Calculated properties

crystal  space group  theory  result
potassium neodymium tungstate  #12  r²SCAN  hole effective mass mh* at 12° from the (100) normal 3.9 mₑ; b-axis hole effective mass 4.5 mₑ; mh at 12° to [001] 20 mₑ
As2 O7 Sn1  #14  r²SCAN  a-axis hole mass mh,a 6.0 mₑ; out-of-plane hole effective mass (⊥ ab) 31 mₑ
Br2 Cl6 I3 Sb1  #2  r²SCAN+rVV10  hole mass 4° off [110] 1.3 mₑ; hole mass 14° off [1−10] 5.9 mₑ; effective hole mass along a direction tilted 14° from the normal to the a–b plane 12 mₑ
Na3SnSiO4(BO3)  P21/m  r²SCAN  hole mass 29° off [101] 15 mₑ; hole effective mass along [10−1] 30 mₑ; b-axis hole effective mass 31 mₑ
C₇H₇NO  #14  r²SCAN+rVV10  hole effective mass mh* at 6° from [100] 2.4 mₑ; effective hole mass along a direction tilted 6° from the normal to the a–b plane 20 mₑ
H4 I2 Mg1 S2  #35  r²SCAN+rVV10  a-axis hole mass mh,a 0.48 mₑ; b-axis hole effective mass 1.6 mₑ; c-axis hole effective mass 3.2 mₑ
Ac2 Bi1 S6 Tl3  #12  r²SCAN+rVV10  mh at 2° to [001] 0.54 mₑ; hole effective mass mh* at 2° from the (100) normal 0.65 mₑ; b-axis hole effective mass 0.75 mₑ
Br3 Cd1 Cl1 Tl2  #71  r²SCAN+rVV10  c-axis hole effective mass 0.47 mₑ; a-axis hole mass mh,a 0.91 mₑ; b-axis hole effective mass 3.6 mₑ
C₂H₆BaN₄O₅  #14  r²SCAN+rVV10  effective hole mass along a direction tilted 4° from the normal to the a–b plane 14 mₑ; b-axis hole effective mass 42 mₑ
Ag3 O8 Pt1 Rh3  #12  r²SCAN  hole effective mass mh* at 3° from [100] 2.3 mₑ; b-axis hole effective mass 3.0 mₑ; effective hole mass along a direction tilted 3° from the normal to the a–b plane 6.7 mₑ
O4 Pu1 U1  #166  r²SCAN+U  mh (∥ ab) 2.3 mₑ; c-axis hole effective mass 5.1 mₑ
F6 Ga1 In1 Si1  #156  r²SCAN  mh (∥ ab) 4.0 mₑ; c-axis hole effective mass 17 mₑ